Crystal  Symmetry  System  Method  Remark  Result  experimental value
alpha-MgCl2  R-3m  sheet, 2 layers  HSE06@PBE  -  theoretical band gap Eg 7.31 eV  bulk MgCl2 (R-3m): band gap 9.2 eV
BiPd  P63/mmc  (11-20) surface, 8.5 Å film  LDA  doubtful  density of states N(E) averaged over approximately EF ± 0.2 eV 0.573 states/eV per atom  -
W4GeSi7  Amm2  neutral Si vacancy (site 3 of 5), 24-atom cell  LDA  -  density of states N(E) averaged over approximately EF ± 0.4 eV 0.339 states/eV per atom  -
TiSnSe4  P21/m  sheet, 1 layer  LDA  doubtful: the gap is so narrow that the bands may be crossed or inverted  theoretical min. direct gap 0.251 eV  -
InN3Sc2  Immm  (001) surface plane, 9.7-Å-thick slab  GGA-PBE  -  electron affinity (EA) 3.03 eV  -
Ge3Ir2NiPdSi  Pm  -  MACE-MPA-0 (machine-learned potential)  -  Hill-averaged shear modulus GH 61.62 GPa; Hill-averaged Young's modulus 162.9 GPa; frequency of the highest optical mode at Γ in the computed cell 335.7 1/cm; mixing energy relative to Ir2PdNiSi4 and Ir2PdNiGe4 in the Pm structure -2.342 meV/atom; polycrystalline Poisson's ratio ν (Hill average) 0.322; speed of sound (longitudinal, polycrystalline) 4.632 km s⁻¹  -
SrGa4  I4/mmm  (100) surface, 4.4 Å film  PBE+D3(BJ)  doubtful  density of states N(E) averaged over approximately EF ± 0.2 eV 0.577 states/eV per atom  -
Bi4SSb2Te8  C2/m  free-standing 2D crystal, layer number N = 1  r²SCAN  -  VBM depth below vacuum 5.32 eV  -
rocksalt AgCl  -  (001) surface plane, 14.0-Å-thick slab  PET-OMat-S (machine-learned potential)  -  surface energy per unit area 0.12 J m⁻²  -
Al3Ga2InN6  Cm  -  PET-MAD-S 1.6 (machine-learned potential)  -  cell volume per atom 11.5 Å³ per atom  -
MnNaSb  P4/nmm  neutral missing Mn atom, 24-site supercell, all Δμ = 0 relative to the elemental phases  PW91  doubtful: it includes the strain energy of another functional's geometry  formation energy E_f 1.11 eV  -
LaH2F  P6/mmm  -  AM05  -  cell volume per atom 17.3 Å³ per atom  -
ordered CoGe0.25Si0.75  R3  Ni-for-Co substitution (next to 6 Co, 1 Ge and 6 Si), 1 of 16 replaced  GGA-PBEsol  -  substitutional energy 0.09 eV  -
S3Se3Sn2V  Cm  free-standing 2D crystal, layer count 2  PBE+D3(BJ)  -  mean nearest-neighbor separation 2.496 Å; thickness d from the bottommost to the topmost atom 9.012 Å; average interlayer spacing 5.833 Å  -
beta-AuSe  C2/m  P-for-Se substitution, 1 of 18 replaced  PBE+D3(BJ)  -  cell length a 7.563 Å; unit-cell edge length b 3.756 Å; unit-cell parameter c 6.549 Å; average nearest-neighbor distance at the 3-coordinate dopant site 2.403 Å; change in cell volume per atom -2.191 %  -
MoO3-II  -  free-standing 2D crystal, layer number N = 1  rev-vdW-DF2  -  electron effective mass m* 0.60 m_0  -
ordered CoGa0.5Al0.5  P4/mmm  (110) surface plane, 8.1-Å-thick slab  GGA-PBE  -  surface energy per unit area 1.78 J m⁻²  -
diamond cubic Si  Fd-3m  neutral O interstitial, 32-atom host supercell  GGA-PBEsol  -  max. displacement of host atoms 0.408 Å  -
CN2Ti3  P-3m1  -  GGA-PBE  -  cell volume per atom 9.8 Å³ per atom  -
4H-S2Sn  -  free-standing 2D crystal, layer count 3  LDA  doubtful  electron affinity (EA) 5.87 eV  S2Sn (P-3m1): electron affinity 4.24 eV
B4PN3  -  sheet  GGA-PBE  -  frequency of the highest optical mode at Γ in the computed cell 1250 1/cm  -
HfTiO4  I-4m2  -  PBEsol+U  -  cell volume per atom 12.8 Å³ per atom  -
CuI  P3m1  free-standing 2D crystal, layer count 2  PBE+D3(BJ)  -  mean nearest-neighbor separation 2.607 Å; thickness d from the bottommost to the topmost atom 11.04 Å; average interlayer spacing 7.153 Å  -
Ga2NbSc  P4/mmm  (110) surface plane, 4.1-Å-thick slab  GGA-PBE  -  WF 3.63 eV  -